We ran HSE06 on Lu$_4$C$_3$ (I$\bar{4}$3d, #220) and found that its directional harmonic mean hole mass ⟨1/m$_h$*⟩⁻¹ is 0.208 m_0, its isotropic shear modulus μ (Hill approximation) is 47.60 GPa, its Young's modulus (Voigt–Reuss–Hill average) is 122.8 GPa, its c$_{11}$ is 158.7 GPa, its c$_{12}$ is 67.11 GPa and its c$_{44}$ is 48.85 GPa.
When CaMg$_3$C$_6$ (Pm, #6) is calculated with TASK, the directional harmonic mean hole mass ⟨1/m$_h$*⟩⁻¹ is 1.532 m_0.
We ran LDA on Sn3Pt2S10 (C2/m) (remark: doubtful) and found that its directional harmonic mean hole mass ⟨1/m$_h$*⟩⁻¹ is 1.266 m_0.
We ran SCAN+rVV10 on Ca2AgAu3Si2S8 (P2) and found that its directional harmonic mean hole mass ⟨1/m$_h$*⟩⁻¹ is 0.522 m_0 and its median photon energy hν for optical transitions is 5.859 eV.
We ran r2SCAN+D3(BJ) on Zn2HgS3 (P1) and found that its directional harmonic mean hole mass ⟨1/m$_h$*⟩⁻¹ is 0.572 m_0, its isotropic shear modulus μ (Hill approximation) is 30.51 GPa, its Young's modulus (Voigt–Reuss–Hill average) is 79.89 GPa, its highest Γ-point phonon frequency of the simulation cell is 354.1 cm-1, its ν$_H$ is 0.309 and its aggregate compressional wave velocity V$_P$ is 4.237 km/s.
We ran GGA-PBEsol on CsCdBrCl$_2$ (P4/mmm, #123) and found that its directional harmonic mean hole mass ⟨1/m$_h$*⟩⁻¹ is 0.490 m_0.
When Sn$_3$As$_2$S$_6$ (P$\bar{3}$, #147) is calculated with GGA-PBEsol, the directional harmonic mean hole mass ⟨1/m$_h$*⟩⁻¹ is 0.215 m_0.
We ran r²SCAN on Cu2SiSSe2 (Cmc21) and found that its directional harmonic mean hole mass ⟨1/m$_h$*⟩⁻¹ is 0.677 m_0.
We ran GGA-PBEsol on Cs2Tl3I2Br3 (C2/m) and found that its directional harmonic mean hole mass ⟨1/m$_h$*⟩⁻¹ is 0.778 m_0 and its enthalpy of mixing ΔH$_{mix}$ from the C2/m end members Cs$_2$Tl$_3$I$_5$ and Cs$_2$Tl$_3$Br$_5$ is 6.049 meV/atom.
We ran HSE06 on Sr$_3$CaO$_4$ (Pm$\bar{3}$m, #221) and found that its directional harmonic mean hole mass ⟨1/m$_h$*⟩⁻¹ is 0.875 m_0, its isotropic shear modulus μ (Hill approximation) is 63.46 GPa, its Young's modulus (Voigt–Reuss–Hill average) is 156.3 GPa, its c$_{11}$ is 186.2 GPa, its c$_{12}$ is 52.56 GPa and its c$_{44}$ is 61.31 GPa.
We ran GGA-PBEsol on Ra$_4$TeSH$_4$ (Cmmm, #65) and found that its directional harmonic mean hole mass ⟨1/m$_h$*⟩⁻¹ is 1.370 m_0, its isotropic shear modulus μ (Hill approximation) is 14.15 GPa, its Young's modulus (Voigt–Reuss–Hill average) is 37.25 GPa, its highest Γ-point phonon frequency of the simulation cell is 850.5 cm-1, its enthalpy of mixing ΔH$_{mix}$ from the I4/mmm end members Ra$_2$TeH$_2$ and Ra$_2$SH$_2$ is 25.11 meV/atom and its ν$_H$ is 0.316.
We ran SCAN on K$_3$NbO$_2$Se$_2$ (Fmm2, #42) and found that its directional harmonic mean hole mass ⟨1/m$_h$*⟩⁻¹ is 1.864 m_0.